Calculated properties

| Compound | Symmetry | Method | Formation energy [eV per atom] |
|---|---|---|---|
| C₁₂H₈FeMoN₂O₄ | P2₁/m, monoclinic | r2SCAN+rVV10 | -0.4 |
| Ba₂Ni₂Ge | R-3m, rhombohedral | r2SCAN+rVV10 | -0.3 |
| C17H10AgF5N4O2 | P-1 | r2SCAN+rVV10 | -0.3 |
| Mn₂CoRhAs₂ | Pm, monoclinic | DFT-r2SCAN | -0.4 |